Computed values

- Pb$_2$ZrTiO$_6$ [#160], gold-on-titanium substitution: r²SCAN d$_{min}$(Au–O), q = 0 2.00 angstrom, off-centre displacement of the Au atom at charge 0 0.11 angstrom, d$_{min}$(Au–O), q = -1 2.00 angstrom, off-centre displacement of the Au atom at charge -1 0.08 angstrom, d$_{min}$(Au–O), q = -3 2.00 angstrom, off-centre displacement of the Au atom at charge -3 1.05 angstrom
- Aurivillius-phase SrBi$_2$Ta$_2$O$_9$ [#36], gold in an interstitial position: DD-RSH-CAM d$_{min}$(Au–O), q = +5 1.96 angstrom, d$_{min}$(Au–O), q = +3 1.95 angstrom, d$_{min}$(Au–O), q = +1 1.98 angstrom, d$_{min}$(Au–O), q = -1 2.64 angstrom